DFT results

The reaction Mo(CO)6 → Mo(CO)5* + CO* at a full inhibitor layer of butyltrihydroxysilane (bound by Si(nBu)(OH)3 → SiC4H11O3* + ½ H2; 5.6 per nm²), less one molecule per cell, on pristine TiN(100) (surface cell area 1.78 nm², p = 10 Pa) was studied in transition-state theory on optB88-vdW//r2SCAN+rVV10 (remark: not checked against measurements; a surface atom is drawn up, over an unknown barrier; from a constrained structure, not a true saddle; its electronic state is in doubt; the final products' energy is unknown; with estimated vibrations), where its log10 of the net rate per site in s⁻¹, ignoring competing reactions (150 °C) equals -68.9, its log10 of the net rate per site in s⁻¹, ignoring competing reactions (250 °C) equals -56.1 and its log10 of the net rate per site in s⁻¹, ignoring competing reactions (350 °C) equals -47.4.
Within transition-state theory on rev-vdW-DF2//r2SCAN+rVV10, the reaction [C6H12BO2]* + Ru(tmm)(CO)3 → [C6H12BO2]Ru(tmm)(CO)2* + CO (Ru(tmm)(CO)3 = tricarbonyl(trimethylenemethane)ruthenium) at a full inhibitor layer of pinacolborane (bound by HBpin + H* → BC6H12O2* + H2; 1.7 per nm²) on amorphous Si3N4 film surface with NH2 and NH site densities of 4.3 and 4.3 nm⁻², respectively (surface cell area 1.16 nm², p = 10 Pa) (remark: not checked against measurements; its edge-sharing tetrahedra may be unusually reactive; one patch of a glass that a learned potential made; the slab has a lower form; with estimated vibrations) is found to have a log10 of the net rate per site in s⁻¹, ignoring competing reactions (150 °C) of -22.3, a log10 of the net rate per site in s⁻¹, ignoring competing reactions (250 °C) of -18.1 and a log10 of the net rate per site in s⁻¹, ignoring competing reactions (350 °C) of -15.2.
The reaction [C4H9S]* + HfCl4 → Cl* + [C4H9S]HfCl3 at a full inhibitor layer of butanethiol (bound by BuSH → C4H9S* + ½ H2; 5.3 per nm²) on W(110), with half a layer of O in threefold hollows (2×1) (1.70 nm² cell, gas at 10 Pa) was studied in transition-state theory on rev-vdW-DF2//r2SCAN+rVV10 (remark: not checked against measurements; from a constrained structure, not a true saddle; the final products' energy is unknown; with estimated vibrations), where its log10 of the net rate per site in s⁻¹, ignoring competing reactions (150 °C) equals -49.6, its log10 of the net rate per site in s⁻¹, ignoring competing reactions (250 °C) equals -40.2 and its log10 of the net rate per site in s⁻¹, ignoring competing reactions (350 °C) equals -33.8.
The reaction [C4H9S]* + RuCpEt(CO)2 → [C4H9S]Ru(C5H5)Et(CO)* + CO (RuCpEt(CO)2 = dicarbonyl(cyclopentadienyl)(ethyl)ruthenium) at a full inhibitor layer of butanethiol (bound by BuSH → C4H9S* + ½ H2; 5.7 per nm²), less one molecule per cell, on clean (0001) surface of ruthenium (surface cell area 1.57 nm², p = 10 Pa) was studied in transition-state theory on optB88-vdW//r2SCAN+rVV10 (remark: not checked against measurements; from a constrained structure, not a true saddle; the final products' energy is unknown; with estimated vibrations), where its log10 of the net rate per site in s⁻¹, ignoring competing reactions (150 °C) equals -27.1, its log10 of the net rate per site in s⁻¹, ignoring competing reactions (250 °C) equals -22.5 and its log10 of the net rate per site in s⁻¹, ignoring competing reactions (350 °C) equals -19.3.
Within transition-state theory on optB88-vdW//r2SCAN+rVV10, the reaction [C4H9S]* + MoCl5 → Cl* + [C4H9S]MoCl4* at a full inhibitor layer of butanethiol (bound by BuSH → C4H9S* + ½ H2; 5.0 per nm²), less one molecule per cell, on Mo(110), with half a layer of O in threefold hollows (2×1) (1.82 nm² cell, gas at 10 Pa) (remark: not checked against measurements; each molecule is taken to wait as the bound ion; from a constrained structure, not a true saddle; the adsorbed precursor is ionized, so this holds only at about one per cell; the product can fall back, so it assumes a further step that takes 1 s; the reference layer relaxed to a lower form; the top may be a constrained point on the way into the layer; with estimated vibrations) is found to have a log10 of the net rate per site in s⁻¹, ignoring competing reactions (250 °C) of -2.2, a log10 of the net rate per site in s⁻¹, ignoring competing reactions (400 °C) of -4.2 and a log10 of the net rate per site in s⁻¹, ignoring competing reactions (550 °C) of -6.0.
Within transition-state theory on rev-vdW-DF2//r2SCAN+rVV10, the reaction [C7H8N]* + HfCl4 → Cl* + [C7H8N]HfCl3 at a full inhibitor layer of p-toluidine (bound by toluidine → C7H8N* + ½ H2; 4.0 per nm²) on clean (111) surface of copper (surface cell area 1.48 nm², p = 10 Pa) (remark: not checked against measurements; from a constrained structure, not a true saddle; the separated products may be too high; the top may be a constrained point on the way into the layer; with estimated vibrations) is found to have a log10 of the net rate per site in s⁻¹, ignoring competing reactions (150 °C) of -5.8, a log10 of the net rate per site in s⁻¹, ignoring competing reactions (250 °C) of -4.8 and a log10 of the net rate per site in s⁻¹, ignoring competing reactions (350 °C) of -4.1.
Within transition-state theory on optB88-vdW//r2SCAN+rVV10, the reaction Hf(NMe2)4 → Hf(NMe2)3* + NMe2* (Hf(NMe2)4 = tetrakis(dimethylamido)hafnium) at a full inhibitor layer of butylphosphonic acid (bound by BuPO3H2 → PC4H10O3* + ½ H2; 4.8 per nm²) on clean (111) surface of platinum (surface cell area 1.67 nm², p = 10 Pa) (remark: not checked against measurements; a surface atom is drawn up, over an unknown barrier; from a constrained structure, not a true saddle; the final products' energy is unknown; the inhibitors move aside, over an unknown barrier; with estimated vibrations) is found to have a log10 of the net rate per site in s⁻¹, ignoring competing reactions (150 °C) of -33.7, a log10 of the net rate per site in s⁻¹, ignoring competing reactions (250 °C) of -28.7 and a log10 of the net rate per site in s⁻¹, ignoring competing reactions (350 °C) of -25.3.
The reaction O-H* + HfCl4 → O-HfCl3* + HCl at a full inhibitor layer of benzoic acid (bound by PhCOOH + OH* → C7H5O2* + H2O; 3.4 per nm²), less one molecule per cell, on a-SiO2 with a surface OH coverage of 4.1 per nm² (surface cell area 1.45 nm², p = 10 Pa) was studied in transition-state theory on HSE06-D3(BJ)//r2SCAN+rVV10 (remark: not checked against measurements; one patch of a glass that a learned potential made; the slab has a lower form; with estimated vibrations), where its log10 of the net rate per site in s⁻¹, ignoring competing reactions (150 °C) equals -0.5, its log10 of the net rate per site in s⁻¹, ignoring competing reactions (250 °C) equals 2.0 and its log10 of the net rate per site in s⁻¹, ignoring competing reactions (350 °C) equals 2.5.
The reaction O-H* + Ru(tmm)(CO)3 → O-Ru(CO)3(tmm·H)* (Ru(tmm)(CO)3 = tricarbonyl(trimethylenemethane)ruthenium) at a full inhibitor layer of aniline (bound by aniline + OH* → C6H6N* + H2O; 2.7 per nm²) on amorphous MoO3 with 4.1 × 10¹⁴ OH/cm² (model of Mo native oxide) (surface cell area 1.46 nm², p = 10 Pa) was studied in transition-state theory on r2SCAN+rVV10 (remark: not checked against measurements; a structure isn't fully relaxed; a surface atom is drawn up, over an unknown barrier; from a constrained structure, not a true saddle; one patch of a glass that a learned potential made; the product can fall back, so it assumes a further step that takes 1 s; with estimated vibrations), where its log10 of the net rate per site in s⁻¹, ignoring competing reactions (150 °C) equals -16.1, its log10 of the net rate per site in s⁻¹, ignoring competing reactions (250 °C) equals -15.6 and its log10 of the net rate per site in s⁻¹, ignoring competing reactions (350 °C) equals -15.2.
Within transition-state theory on r2SCAN+rVV10, the reaction HfCp(NMe2)3 → Hf(C5H5)(NMe2)2* + NMe2* (HfCp(NMe2)3 = (cyclopentadienyl)tris(dimethylamido)hafnium) on pristine TiC(100) (surface cell area 1.21 nm², p = 10 Pa) (remark: this method missed its lab check on sticking probabilities; a higher saddle may lie on the way; crowded by its periodic images; the product can fall back, so it assumes a further step that takes 1 s; the saddle covers only part of the step; the saddle may be that of another motion) is found to have a log10 of the net rate per site in s⁻¹, ignoring competing reactions (150 °C) of 2.5, a log10 of the net rate per site in s⁻¹, ignoring competing reactions (250 °C) of -1.8, a log10 of the net rate per site in s⁻¹, ignoring competing reactions (350 °C) of -4.7 and a log10 of the net rate per site in s⁻¹, ignoring competing reactions (450 °C) of -6.7.
Within transition-state theory on rev-vdW-DF2//r2SCAN+rVV10, the reaction Ru(dmbd)(CO)3 → RuC9H10O3* (in which its C bonds to the surface's O; Ru(dmbd)(CO)3 = tricarbonyl(2,3-dimethylbutadiene)ruthenium) on bare amorphous HfO2 (1.19 nm² cell, gas at 10 Pa) (remark: this method missed its lab check on sticking probabilities; one patch of a glass that a learned potential made; the product can fall back, so it assumes a further step that takes 1 s) is found to have a log10 of the net rate per site in s⁻¹, ignoring competing reactions (150 °C) of -3.7, a log10 of the net rate per site in s⁻¹, ignoring competing reactions (250 °C) of -6.2, a log10 of the net rate per site in s⁻¹, ignoring competing reactions (350 °C) of -8.0 and a log10 of the net rate per site in s⁻¹, ignoring competing reactions (450 °C) of -9.2.
Within transition-state theory on r2SCAN+rVV10, the reaction MoO2Cl2 → MoO2Cl* + Cl* at a full inhibitor layer of acetylacetone (enol) (bound by Hacac + OH* → C5H7O2* + H2O; 2.8 per nm²) on w-CoO(0001) with a bridging OH density of 5.7 × 10¹⁴ cm⁻² (Co native oxide model) (surface cell area 1.40 nm², p = 10 Pa) (remark: not checked against measurements; a lower path may exist; from a constrained structure, not a true saddle; its electronic state is in doubt; the product can fall back, so it assumes a further step that takes 1 s; the top may be a constrained point on the way into the layer; with estimated vibrations) is found to have a log10 of the net rate per site in s⁻¹, ignoring competing reactions (400 °C) of -1.4 and a log10 of the net rate per site in s⁻¹, ignoring competing reactions (550 °C) of -0.9.